Ni2ScLaSi2(11-20) surface in P-3m1, 6.2 Å slab
functional: HISS
remark: doubtful: it includes the strain energy of another functional's geometry
surface energy: 1.7 J m-2

Pd8Zn2P in P4/mmm, neutral Zn vacancy, 44-atom cell
functional: r2SCAN meta-GGA
average outward displacement of the defect's nearest neighbors: -0.003 Å
maximum host-atom displacement: 0.018 Å

Sr2K2STe2 in Immm
functional: DFT (PBEsol)
bulk modulus K: 23 GPa

Rh5Y2P2 in P4/mmm, neutral P vacancy (VP), 36-site supercell, all Δμ = 0 relative to the elemental phases
functional: r2SCAN+SOC
formation energy: 3.9 eV

Al5Mn2Sc in I4/mmm
functional: HSE06 hybrid DFT
remark: doubtful: it includes the strain energy of another functional's geometry
ΔH_f: -0.3 eV atom⁻¹

WZr2Si2 in P4/mbm
functional: DFT (PBEsol)
maximum phonon frequency at Γ (simulation cell): 449.9 cm-1
Voigt-Reuss-Hill Poisson ratio ν_VRH: 0.229
aggregate compressional wave velocity V_P: 6.409 km s⁻¹
speed of sound (shear waves, polycrystal): 3.798 km s⁻¹
Θ_D (elastic): 490.1 K

ZrNb2CN2 in P-3m1, Ta substituting for Zr, 1 in 4
functional: PBEsol+DMFT
largest lasting magnetic moment of any d shell in the paramagnetic regime: 0.032 μB
max. d-shell μ_inst: 1.645 μB

NbTa2ZrN4(1 1 0) surface in P4mm, 8.8 Å slab
functional: r2SCAN meta-GGA
average nearest-neighbour interatomic distance: 2.153 Å
film thickness (nucleus to nucleus): 7.127 Å
minimum nearest-neighbour distance: 2.087 Å

hexagonal SnTi3
functional: DFT (PBEsol)
N(E) within ~0.4 eV of E_F: 1.210 states/eV per atom

RuSeTe(0 0 1) surface in P213, 12.3 Å slab
functional: DFT (PBEsol)
VBM depth below vacuum: 4.9 eV

MoVP2(10-10) surface in P-3m1, 8.1 Å slab
functional: AM05
N(E) within ~0.2 eV of E_F: 0.737 states/eV per atom

Ba2C2Br in C2/c
functional: MACE-MPA-0 (machine-learned potential)
volume per atom: 28 Å³/atom

graphite (C) in P63/mmc, Cl substitutional (ClC) (site 1 of 2), substitution level 1/48
functional: vdW-DF3-opt2
remark: doubtful: the cell's symmetry or starting geometry may have kept it from a lower structure
substitution energy E_sub: 9.7 eV

IrBaO3 in C2/c, Sc at the Ba position (ScBa) (10-fold site), substitution level 1/6
functional: SevenNet-0 (machine-learned potential)
substitution energy E_sub: -0.9 eV

Pt2AgGa2 in P4/mbm, (100) surface, 11.1 Å film
functional: r2SCAN+SOC
calculated band-gap energy: 0.0 eV

AuAsTe(1 0 0) surface in C2/m, 17.7 Å slab
functional: MACE-MPA-0 (machine-learned potential)
surface energy: 0.1 J m-2

MoWSTe3 in P3m1, Br at the S position (BrS) (next to 3 Mo), substitution level 1/6
functional: rVV10
substitution energy E_sub: 0.7 eV

Y2RuFe3 in P63/mmc, (10-10) surface, 8.7 Å film
functional: DFT (PBEsol)
surface energy: 1.6 J m-2

PdCo in P21/m
functional: DFT (PBEsol)
N(E) within ~0.4 eV of E_F: 1.068 states/eV per atom
spin polarization near the Fermi level: -72.26 %
maximum site-projected spin moment: 1.893 μB
experiment: PdCo (phase not stated): ordered moment 2 μB (for Co, neutron diffraction)

Mo2CSi(11-20) surface in P-6m2, 5.9 Å slab
functional: HISS
N(E) within ~0.2 eV of E_F: 0.325 states/eV per atom

Zn2TeSe in P4mm
functional: r2SCAN+rVV10+SOC
volume per atom: 25 Å³/atom

TaTi7C4 in R3m
functional: HSE06 hybrid DFT
N(E) within ~0.4 eV of E_F: 0.357 states/eV per atom

Na2Mn3Cl8 in R-3m
functional: r2SCAN meta-GGA
maximum site-projected spin moment: 4.538 μB

Rh3Ti5 in Im-3m, Co at the Rh position (CoRh), substitution level 1/12
functional: HISS
N(E) within ~0.4 eV of E_F: 0.740 states/eV per atom

Ag2Pd9Cr in P4/mmm, Mo at the Cr position (MoCr), substitution level 1/4
functional: r2SCAN meta-GGA
remark: not the ground state; doubtful: it includes the strain energy of another functional's geometry
substitution energy E_sub: -0.2 eV

Sc3YTe8 in C2
functional: PET-MAD-S 1.6 (machine-learned potential)
volume per atom: 28 Å³/atom

AlGa3Ge4Se4 in Pm
functional: rVV10
bulk modulus K: 37 GPa

inverse spinel TiCo2O4 in Imma, Zr at the Ti position (ZrTi), substitution level 1/4
functional: HSE06 hybrid DFT
remark: not the ground state; doubtful: it includes the strain energy of another functional's geometry
substitution energy E_sub: -0.5 eV

Mo2TiS3Se3 in Cm
functional: HSE06+D3
volume per atom: 19 Å³/atom

WRu2Zn in P4/mmm, (110) surface, 8.6 Å film
functional: r2SCAN+D3(BJ)-ATM
surface energy: 2.7 J m-2

NpS(0 0 1) surface in Fm-3m, 8.1 Å slab
functional: r2SCAN meta-GGA
calculated band-gap energy: 0.0 eV

In7P6Sb in R3m, neutral Sb interstitial (Sb_i), 42-site supercell, all Δμ = 0 relative to the elemental phases
functional: DFT (PBEsol)
formation energy: 2.2 eV